Computed values

gaseous SO2, name: sulfur dioxide; ωB97M-V//ωB97X-D3(BJ); O 2p share of the orbital emptied by vertical ionization: 66 %; S 3s share of the orbital emptied by vertical ionization: 17 %; S 3p share of the orbital emptied by vertical ionization: 10 %; share of the orbital emptied by vertical ionization that lies outside the free atoms' occupied shells: 7 %; root-mean-square radius of the orbital emptied by vertical ionization: 1.5 Å
gaseous SbOCl, name: chlorooxoantimony; ωB97M-V//ωB97X-D3(BJ); O 2p share of the orbital emptied by vertical ionization: 78 %; Cl 3p share of the orbital emptied by vertical ionization: 12 %; Sb 5s share of the orbital emptied by vertical ionization: 5 %; root-mean-square radius of the orbital emptied by vertical ionization: 1.5 Å
gaseous PbO2, name: lead dioxide; ωB97M-V//ωB97X-D3(BJ); O 2p share of the orbital emptied by vertical ionization: 93 %; Pb 6p share of the orbital emptied by vertical ionization: 4 %; root-mean-square radius of the orbital emptied by vertical ionization: 1.3 Å
gaseous HOCO, name: hydroxyformyl radical; ωB97M-V//ωB97X-D3(BJ); O 2p share of the orbital emptied by vertical ionization: 36 %; C 2p share of the orbital emptied by vertical ionization: 29 %; C 2s share of the orbital emptied by vertical ionization: 21 %; H 1s share of the orbital emptied by vertical ionization: 7 %; share of the orbital emptied by vertical ionization that lies outside the free atoms' occupied shells: 4 %; root-mean-square radius of the orbital emptied by vertical ionization: 1.3 Å
gaseous SiH3(OEt), name: ethoxysilane; ωB97M-V//ωB97X-D3(BJ); O 2p share of the orbital emptied by vertical ionization: 59 %; H 1s share of the orbital emptied by vertical ionization: 32 %; C 2p share of the orbital emptied by vertical ionization: 6 %; root-mean-square radius of the orbital emptied by vertical ionization: 1.6 Å
gaseous SnMe3(OiPr), name: isopropoxotrimethyltin; ωB97M-V//ωB97X-D3(BJ); O 2p share of the orbital emptied by vertical ionization: 65 %; C 2p share of the orbital emptied by vertical ionization: 23 %; H 1s share of the orbital emptied by vertical ionization: 8 %; root-mean-square radius of the orbital emptied by vertical ionization: 1.8 Å
gaseous GeOI2, name: diiodooxogermanium; ωB97M-V//ωB97X-D3(BJ); O 2p share of the orbital emptied by vertical ionization: 82 %; I 5p share of the orbital emptied by vertical ionization: 16 %; root-mean-square radius of the orbital emptied by vertical ionization: 1.6 Å
gaseous Ga(OMe), name: methoxogallium; ωB97M-V//ωB97X-D3(BJ); O 2p share of the orbital emptied by vertical ionization: 45 %; Ga 4s share of the orbital emptied by vertical ionization: 31 %; Ga 4p share of the orbital emptied by vertical ionization: 10 %; H 1s share of the orbital emptied by vertical ionization: 7 %; C 2p share of the orbital emptied by vertical ionization: 4 %; root-mean-square radius of the orbital emptied by vertical ionization: 1.9 Å
gaseous AlCl2(OiPr), name: dichloro(isopropoxo)aluminium; ωB97M-V//ωB97X-D3(BJ); O 2p share of the orbital emptied by vertical ionization: 49 %; C 2p share of the orbital emptied by vertical ionization: 21 %; H 1s share of the orbital emptied by vertical ionization: 16 %; Cl 3p share of the orbital emptied by vertical ionization: 10 %; root-mean-square radius of the orbital emptied by vertical ionization: 1.8 Å
gaseous SeO2F2, name: difluorodioxoselenium; ωB97M-V//ωB97X-D3(BJ); O 2p share of the orbital emptied by vertical ionization: 97 %; root-mean-square radius of the orbital emptied by vertical ionization: 1.6 Å
gaseous ZnEt(OiPr), name: ethyl(isopropoxo)zinc; ωB97M-V//ωB97X-D3(BJ); O 2p share of the orbital emptied by vertical ionization: 75 %; C 2p share of the orbital emptied by vertical ionization: 16 %; root-mean-square radius of the orbital emptied by vertical ionization: 1.4 Å
gaseous TiF4(OMe2), name: (dimethyl ether)tetrafluorotitanium; ωB97M-V//ωB97X-D3(BJ); O 2p share of the orbital emptied by vertical ionization: 64 %; H 1s share of the orbital emptied by vertical ionization: 21 %; C 2p share of the orbital emptied by vertical ionization: 9 %; root-mean-square radius of the orbital emptied by vertical ionization: 1.5 Å